Calculated properties

Compound; Symmetry; System; Functional; Result
Cu2FeSnSe4; I-42m, #121; (001) biaxial strain, ε = +1.5%; r²SCAN; net moment 0.00 μB per atom
LiNaO; P4/nmm, #129; -; MACE-MPA-0+D3(BJ) (machine-learned potential); volume 9.8 Å³ per atom
ZrMoN2; P-3m1, #164; (11-20) biaxial strain, ε = +1%; PBE; "lattice constant a 2.984 Å; lattice constant c 5.888 Å; density 7.937 g/cm³; mean distance to the nearest neighbour 2.235 Å; shortest distance from Mo to its first shell of neighbours 2.211 Å; longest distance from Mo to its first shell of neighbours 2.214 Å"
LaOs2Si2; I4/mmm, #139; -; revTPSS; volume 17.5 Å³ per atom
PtRhAl2; P4/mmm, #123; under an applied pressure of 12 GPa; PBEsol; "lattice constant a 3.034 Å; lattice constant c 5.668 Å; density 11.20 g/cm³; mean distance to the nearest neighbour 2.561 Å; mean distance from the Pt site to its 8 nearest neighbours 2.592 Å"
ZrPtS2Se2; P3m1, #156; -; rev-vdW-DF2; volume 22.4 Å³ per atom
Ag2SeBr6; Fm-3m, #225; -; PET-MAD-S 1.6 (machine-learned potential); energy of formation -0.16 eV per atom
MgPbO2; P4/nmm; -0.8% uniaxial strain along [001]; LDA; volume 17.2 Å³ per atom